DFT results

According to r²SCAN+rVV10, PtBi₄ [#88] has an unscreened plasma frequency of 3.62 eV, a root-mean-square Fermi velocity of 5.46 ×10⁵ m/s, a ρ·λ of 22.8 ×10⁻¹⁶ Ω m², a lowest plasma frequency ωp of 3.61 eV, a maximum plasma frequency of 3.65 eV and a product of resistivity and electron mean free path along the most favourable axis of 21.6 ×10⁻¹⁶ Ω m². According to r2SCAN, BaAuZnGe2 [I-4m2] has an unscreened plasma frequency of 4.74 eV, a root-mean-square Fermi velocity of 8.09 ×10⁵ m/s, a ρ·λ of 18.5 ×10⁻¹⁶ Ω m², a lowest plasma frequency ωp of 4.51 eV, a maximum plasma frequency of 4.85 eV and a product of resistivity and electron mean free path along the most favourable axis of 17.7 ×10⁻¹⁶ Ω m². At the r2SCAN level, Cu₆Au₅Sb [#71] shows an unscreened plasma frequency of 5.97 eV, a root-mean-square Fermi velocity of 8.52 ×10⁵ m/s, a ρ·λ of 12.3 ×10⁻¹⁶ Ω m², a lowest plasma frequency ωp of 5.63 eV, a maximum plasma frequency of 6.53 eV and a product of resistivity and electron mean free path along the most favourable axis of 10.6 ×10⁻¹⁶ Ω m². At the r2SCAN level, ScNi3Al9 [R32] shows an unscreened plasma frequency of 3.30 eV, a root-mean-square Fermi velocity of 6.30 ×10⁵ m/s, a ρ·λ of 29.4 ×10⁻¹⁶ Ω m², a lowest plasma frequency ωp of 2.92 eV, a maximum plasma frequency of 3.48 eV and a product of resistivity and electron mean free path along the most favourable axis of 26.5 ×10⁻¹⁶ Ω m². According to r2SCAN, Mn2CoAl [P4mm] has an unscreened plasma frequency of 3.78 eV, a root-mean-square Fermi velocity of 3.70 ×10⁵ m/s, a ρ·λ of 14.8 ×10⁻¹⁶ Ω m², a lowest plasma frequency ωp of 2.58 eV, a maximum plasma frequency of 4.26 eV and a product of resistivity and electron mean free path along the most favourable axis of 13.1 ×10⁻¹⁶ Ω m². At the r2SCAN level, BaSr₂Au₂ [#127] shows an unscreened plasma frequency of 2.08 eV, a root-mean-square Fermi velocity of 3.14 ×10⁵ m/s, a ρ·λ of 39.2 ×10⁻¹⁶ Ω m², a lowest plasma frequency ωp of 2.05 eV, a maximum plasma frequency of 2.09 eV and a product of resistivity and electron mean free path along the most favourable axis of 39.0 ×10⁻¹⁶ Ω m². At the r2SCAN level, Sc2Mg3Al2 [Cmmm] shows an unscreened plasma frequency of 3.29 eV, a root-mean-square Fermi velocity of 4.33 ×10⁵ m/s, a ρ·λ of 21.3 ×10⁻¹⁶ Ω m², a lowest plasma frequency ωp of 2.58 eV, a maximum plasma frequency of 3.86 eV and a product of resistivity and electron mean free path along the most favourable axis of 15.5 ×10⁻¹⁶ Ω m². According to r2SCAN, Yb₂PdGe₆ [#64] has an unscreened plasma frequency of 2.19 eV, a root-mean-square Fermi velocity of 2.56 ×10⁵ m/s, a ρ·λ of 29.1 ×10⁻¹⁶ Ω m², a lowest plasma frequency ωp of 1.80 eV, a maximum plasma frequency of 2.62 eV and a product of resistivity and electron mean free path along the most favourable axis of 21.3 ×10⁻¹⁶ Ω m². According to r2SCAN, Cr₃FeAl₂ [#99] has an unscreened plasma frequency of 1.77 eV, a root-mean-square Fermi velocity of 1.99 ×10⁵ m/s, a ρ·λ of 33.6 ×10⁻¹⁶ Ω m², a lowest plasma frequency ωp of 1.62 eV, a maximum plasma frequency of 1.85 eV and a product of resistivity and electron mean free path along the most favourable axis of 30.7 ×10⁻¹⁶ Ω m². According to r2SCAN, MgRhSi [#129] has an unscreened plasma frequency of 4.87 eV, a root-mean-square Fermi velocity of 6.02 ×10⁵ m/s, a ρ·λ of 13.5 ×10⁻¹⁶ Ω m², a lowest plasma frequency ωp of 4.72 eV, a maximum plasma frequency of 4.94 eV and a product of resistivity and electron mean free path along the most favourable axis of 13.1 ×10⁻¹⁶ Ω m². According to r2SCAN, Pd₅Si₃ [#15] has an unscreened plasma frequency of 3.67 eV, a root-mean-square Fermi velocity of 5.37 ×10⁵ m/s, a ρ·λ of 21.1 ×10⁻¹⁶ Ω m², a lowest plasma frequency ωp of 3.00 eV, a maximum plasma frequency of 4.24 eV and a product of resistivity and electron mean free path along the most favourable axis of 16.6 ×10⁻¹⁶ Ω m². According to r2SCAN, IrGe [#194] has an unscreened plasma frequency of 6.88 eV, a root-mean-square Fermi velocity of 9.37 ×10⁵ m/s, a ρ·λ of 9.89 ×10⁻¹⁶ Ω m², a lowest plasma frequency ωp of 5.86 eV, a maximum plasma frequency of 7.34 eV and a product of resistivity and electron mean free path along the most favourable axis of 8.90 ×10⁻¹⁶ Ω m². According to r2SCAN, CoRh₂Pd [#160] has an unscreened plasma frequency of 5.94 eV, a root-mean-square Fermi velocity of 4.40 ×10⁵ m/s, a ρ·λ of 6.67 ×10⁻¹⁶ Ω m², a lowest plasma frequency ωp of 3.02 eV, a maximum plasma frequency of 6.96 eV and a product of resistivity and electron mean free path along the most favourable axis of 4.90 ×10⁻¹⁶ Ω m². At the r2SCAN level, TaCoB₃ [#63] shows an unscreened plasma frequency of 4.03 eV, a root-mean-square Fermi velocity of 4.79 ×10⁵ m/s, a ρ·λ of 15.1 ×10⁻¹⁶ Ω m², a lowest plasma frequency ωp of 3.47 eV, a maximum plasma frequency of 4.67 eV and a product of resistivity and electron mean free path along the most favourable axis of 11.2 ×10⁻¹⁶ Ω m². According to r2SCAN, Cu7Ag [Pmmm] has an unscreened plasma frequency of 8.47 eV, a root-mean-square Fermi velocity of 10.9 ×10⁵ m/s, a ρ·λ of 7.65 ×10⁻¹⁶ Ω m², a lowest plasma frequency ωp of 8.40 eV, a maximum plasma frequency of 8.53 eV and a product of resistivity and electron mean free path along the most favourable axis of 7.37 ×10⁻¹⁶ Ω m². According to r2SCAN, Fe₄ZnAl [#63] has an unscreened plasma frequency of 5.77 eV, a root-mean-square Fermi velocity of 6.12 ×10⁵ m/s, a ρ·λ of 10.8 ×10⁻¹⁶ Ω m², a lowest plasma frequency ωp of 5.47 eV, a maximum plasma frequency of 6.10 eV and a product of resistivity and electron mean free path along the most favourable axis of 8.33 ×10⁻¹⁶ Ω m². At the r2SCAN level, Y6CO3N2 [C2/m] shows an unscreened plasma frequency of 4.88 eV, a root-mean-square Fermi velocity of 8.24 ×10⁵ m/s, a ρ·λ of 17.3 ×10⁻¹⁶ Ω m², a lowest plasma frequency ωp of 4.60 eV, a maximum plasma frequency of 5.05 eV and a product of resistivity and electron mean free path along the most favourable axis of 16.5 ×10⁻¹⁶ Ω m². At the r²SCAN+rVV10 level, Sr₂Au₄SnSb₃ [#115] shows an unscreened plasma frequency of 3.47 eV, a root-mean-square Fermi velocity of 5.90 ×10⁵ m/s, a ρ·λ of 26.3 ×10⁻¹⁶ Ω m², a lowest plasma frequency ωp of 3.03 eV, a maximum plasma frequency of 3.67 eV and a product of resistivity and electron mean free path along the most favourable axis of 24.0 ×10⁻¹⁶ Ω m². At the r2SCAN level, YPd7Ga2 [I4/mmm] shows an unscreened plasma frequency of 3.48 eV, a root-mean-square Fermi velocity of 6.78 ×10⁵ m/s, a ρ·λ of 29.1 ×10⁻¹⁶ Ω m², a lowest plasma frequency ωp of 3.24 eV, a maximum plasma frequency of 3.59 eV and a product of resistivity and electron mean free path along the most favourable axis of 28.7 ×10⁻¹⁶ Ω m². At the r2SCAN level, Ti₄CBi₂ [#55] shows an unscreened plasma frequency of 2.61 eV, a root-mean-square Fermi velocity of 2.66 ×10⁵ m/s, a ρ·λ of 21.0 ×10⁻¹⁶ Ω m², a lowest plasma frequency ωp of 1.97 eV, a maximum plasma frequency of 3.02 eV and a product of resistivity and electron mean free path along the most favourable axis of 16.8 ×10⁻¹⁶ Ω m². At the r2SCAN level, CaTiPt2Al [I-4m2] shows an unscreened plasma frequency of 3.35 eV, a root-mean-square Fermi velocity of 3.17 ×10⁵ m/s, a ρ·λ of 14.8 ×10⁻¹⁶ Ω m², a lowest plasma frequency ωp of 2.67 eV, a maximum plasma frequency of 3.64 eV and a product of resistivity and electron mean free path along the most favourable axis of 12.4 ×10⁻¹⁶ Ω m². At the r2SCAN level, ScZrIn [#194] shows an unscreened plasma frequency of 1.50 eV, a root-mean-square Fermi velocity of 2.25 ×10⁵ m/s, a ρ·λ of 52.0 ×10⁻¹⁶ Ω m², a lowest plasma frequency ωp of 1.43 eV, a maximum plasma frequency of 1.62 eV and a product of resistivity and electron mean free path along the most favourable axis of 47.3 ×10⁻¹⁶ Ω m². According to r2SCAN, GaAlBi [#11] has an unscreened plasma frequency of 6.84 eV, a root-mean-square Fermi velocity of 10.8 ×10⁵ m/s, a ρ·λ of 12.1 ×10⁻¹⁶ Ω m², a lowest plasma frequency ωp of 5.40 eV, a maximum plasma frequency of 8.45 eV and a product of resistivity and electron mean free path along the most favourable axis of 8.43 ×10⁻¹⁶ Ω m². At the r2SCAN level, Ni₄Cu₅ [#139] shows an unscreened plasma frequency of 3.57 eV, a root-mean-square Fermi velocity of 3.13 ×10⁵ m/s, a ρ·λ of 13.9 ×10⁻¹⁶ Ω m², a lowest plasma frequency ωp of 3.35 eV, a maximum plasma frequency of 3.99 eV and a product of resistivity and electron mean free path along the most favourable axis of 11.5 ×10⁻¹⁶ Ω m². At the r2SCAN level, Mg₄PdPt₂ [#166] shows an unscreened plasma frequency of 5.49 eV, a root-mean-square Fermi velocity of 8.31 ×10⁵ m/s, a ρ·λ of 14.2 ×10⁻¹⁶ Ω m², a lowest plasma frequency ωp of 5.06 eV, a maximum plasma frequency of 5.69 eV and a product of resistivity and electron mean free path along the most favourable axis of 13.3 ×10⁻¹⁶ Ω m². According to r2SCAN, Hf3Zr6N [Cmc21] has an unscreened plasma frequency of 2.53 eV, a root-mean-square Fermi velocity of 2.82 ×10⁵ m/s, a ρ·λ of 22.9 ×10⁻¹⁶ Ω m², a lowest plasma frequency ωp of 2.13 eV, a maximum plasma frequency of 3.11 eV and a product of resistivity and electron mean free path along the most favourable axis of 15.5 ×10⁻¹⁶ Ω m². At the r2SCAN level, Mg₅ZrAg₆ [#71] shows an unscreened plasma frequency of 3.91 eV, a root-mean-square Fermi velocity of 5.07 ×10⁵ m/s, a ρ·λ of 17.8 ×10⁻¹⁶ Ω m², a lowest plasma frequency ωp of 2.97 eV, a maximum plasma frequency of 4.59 eV and a product of resistivity and electron mean free path along the most favourable axis of 14.0 ×10⁻¹⁶ Ω m². At the r2SCAN level, CaZn₄ [#63] shows an unscreened plasma frequency of 5.54 eV, a root-mean-square Fermi velocity of 6.73 ×10⁵ m/s, a ρ·λ of 11.9 ×10⁻¹⁶ Ω m², a lowest plasma frequency ωp of 5.26 eV, a maximum plasma frequency of 5.77 eV and a product of resistivity and electron mean free path along the most favourable axis of 10.9 ×10⁻¹⁶ Ω m². According to r2SCAN, TbB2C2 [P4/mbm] has an unscreened plasma frequency of 5.28 eV, a root-mean-square Fermi velocity of 7.86 ×10⁵ m/s, a ρ·λ of 15.0 ×10⁻¹⁶ Ω m², a lowest plasma frequency ωp of 5.23 eV, a maximum plasma frequency of 5.30 eV and a product of resistivity and electron mean free path along the most favourable axis of 14.0 ×10⁻¹⁶ Ω m². At the r2SCAN level, ScMgSi [I4/mmm] shows an unscreened plasma frequency of 3.07 eV, a root-mean-square Fermi velocity of 4.60 ×10⁵ m/s, a ρ·λ of 25.0 ×10⁻¹⁶ Ω m², a lowest plasma frequency ωp of 1.82 eV, a maximum plasma frequency of 3.53 eV and a product of resistivity and electron mean free path along the most favourable axis of 19.1 ×10⁻¹⁶ Ω m². At the r2SCAN level, Y6Mg5Al [Cmmm] shows an unscreened plasma frequency of 2.92 eV, a root-mean-square Fermi velocity of 2.99 ×10⁵ m/s, a ρ·λ of 18.5 ×10⁻¹⁶ Ω m², a lowest plasma frequency ωp of 2.66 eV, a maximum plasma frequency of 3.26 eV and a product of resistivity and electron mean free path along the most favourable axis of 15.1 ×10⁻¹⁶ Ω m². According to r2SCAN, ScTaAl [#129] has an unscreened plasma frequency of 3.60 eV, a root-mean-square Fermi velocity of 4.57 ×10⁵ m/s, a ρ·λ of 18.6 ×10⁻¹⁶ Ω m², a lowest plasma frequency ωp of 1.60 eV, a maximum plasma frequency of 4.26 eV and a product of resistivity and electron mean free path along the most favourable axis of 13.8 ×10⁻¹⁶ Ω m².